Computed values

We ran DFT (r2SCAN) on the H_i-C_Si complex in low quartz (silicon(IV) oxide) and found that its metastable transition level above valence band (+1/0) is 4.12 eV and its metastable transition level above valence band (0/-1) is 3.99 eV.

When a F_O center in cubic Mg2Li2P3O9N (P2_13) (12b position, fractional coordinates 0.01, 0.89, 0.21, equilibrated with the material's decomposition products) is calculated with r2SCAN with HSE06 band edges, the formation energy with Fermi level at valence band top (charge +1) is -2.38 eV, the formation energy with Fermi level at valence band top (charge 0) is 2.50 eV and the formation energy with Fermi level at valence band top (charge -1) is 6.12 eV.

We ran r2SCAN with HSE06 band edges on an In_Ga center in trigonal ordered In0.25Ga0.75N (P3m1) (1b: 1/3, 2/3, 0.74, μ_i fixed by equilibrium with the host's decomposition phases) and found that its formation energy with Fermi level at valence band top (charge +1) is 0.35 eV and its formation energy with Fermi level at valence band top (charge 0) is 0.10 eV.

We ran r2SCAN with HSE06 band edges on a Zr_Y center in monoclinic In3YS6 (P2_1/m) (at the chemical potential limit most favorable to the defect) (remark: further charges may be stable) and found that its formation energy with Fermi level in mid gap is -0.01 eV.

When the (001) facet of monoclinic RhPtCa2O6 (C2/m) (O termination above Rh, from the bulk band edges) is calculated with DFT (r2SCAN), the ionization energy is 5.93 eV.

We ran hybrid DFT (HSE06) on Ga migration by the interstitial mechanism in Sc2O3 (Ia-3) (bixbyite, charge +3) and found that its migration barrier (in all three dimensions) is 1.48 eV.

When the Zr_Hf-W_Hf complex in monoclinic hafnium(IV) oxide is calculated with DFT (r2SCAN), the transition level above valence band (+2/+1) is 2.23 eV, the transition level above valence band (+1/0) is 2.80 eV and the transition level above valence band (0/-1) is 4.40 eV.

We ran hybrid DFT (HSE06) on the (10-10) facet of hexagonal Nb2Cs3Br9 (P6_3/mmc) (Br termination above half a plane of Cs and 4 Br, from the bulk band edges) and found that its ionization energy is 4.67 eV.

We ran r2SCAN+rVV10 on hole self-trapping in monoclinic SnZnSbAs (Cc) (remark: no self-trapped carrier was found) and found that its trapping energy is 0.00 eV.

We ran r2SCAN+rVV10 on the (001) facet of monoclinic lithium tetrabromogallate (P2_1/c) (Br termination above Br and Li, from the bulk band edges) and found that its electron affinity is 3.42 eV.

We ran DD-RSH-CAM on a V_As center in tetragonal Al3AgAs2Se2 (P-4m2) (remark: further charges may be stable) and found that its transition level above valence band (+1/-1) is 1.37 eV, its transition level below conduction band (+1/-1) is 1.07 eV, its transition level above valence band (-1/-3) is 2.26 eV and its transition level below conduction band (-1/-3) is 0.19 eV.

We ran r2SCAN with HSE06 band edges on an As_Si center in monoclinic CsSiP2O7F (P2_1) (remark: further charges may be stable) and found that its unpaired electrons (charge +1) is 0.00, its unpaired electrons (charge 0) is 1 and its unpaired electrons (charge -1) is 0.00.